{"formula": "Rh2NbGa", "sg": "I4/mmm", "xc": "r2SCAN+rVV10, Reuss's bound at 300 K", "Reuss bulk modulus KR at room temperature (r2SCAN) [GPa]": 228.4}
{"formula": "tetragonal Sc₃MgRu₂", "sg": "No. 123", "xc": "r2SCAN, Reuss's bound at 300 K", "Reuss bulk modulus KR at room temperature (r2SCAN) [GPa]": 75.7}
{"formula": "hexagonal Zr₅Sb₃O", "sg": "No. 193", "xc": "r2SCAN, Reuss's bound at 300 K", "Reuss bulk modulus KR at room temperature (r2SCAN) [GPa]": 125.5}
{"formula": "alpha-Ti", "sg": "P63/mmc", "xc": "r2SCAN, Reuss's bound at 300 K", "Reuss bulk modulus KR at room temperature (r2SCAN) [GPa]": 114.3, "measured": "bulk modulus = 107.7 GPa (293 K)"}
{"formula": "9R-barium manganite", "xc": "r2SCAN, Reuss's bound at 300 K", "Reuss bulk modulus KR at room temperature (r2SCAN) [GPa]": 113.1}
{"formula": "orthorhombic ZrTi₂N", "sg": "No. 65", "xc": "r2SCAN, Reuss's bound at 300 K", "Reuss bulk modulus KR at room temperature (r2SCAN) [GPa]": 143.9}
{"formula": "tetragonal TiMn₂Al₅", "sg": "No. 139", "xc": "r2SCAN, Reuss's bound at 300 K", "Reuss bulk modulus KR at room temperature (r2SCAN) [GPa]": 102.2}
{"formula": "orthorhombic Y₂MoO₆", "sg": "No. 19", "xc": "r2SCAN, Reuss's bound at 300 K", "Reuss bulk modulus KR at room temperature (r2SCAN) [GPa]": 126.6}
{"formula": "Ag16InB15Se32", "sg": "I-4", "xc": "r2SCAN, Reuss's bound at 300 K", "Reuss bulk modulus KR at room temperature (r2SCAN) [GPa]": 69.9}
{"formula": "monoclinic Ba₄Nb₂₅O₄₀", "sg": "No. 10", "xc": "r2SCAN, Reuss's bound at 300 K", "Reuss bulk modulus KR at room temperature (r2SCAN) [GPa]": 175.9}
{"formula": "NbGe2", "sg": "P6222", "xc": "r2SCAN, Reuss's bound at 300 K", "Reuss bulk modulus KR at room temperature (r2SCAN) [GPa]": 147.0}
{"formula": "V2WMo", "sg": "Fm-3m", "xc": "r2SCAN, Reuss's bound at 300 K", "Reuss bulk modulus KR at room temperature (r2SCAN) [GPa]": 240.6}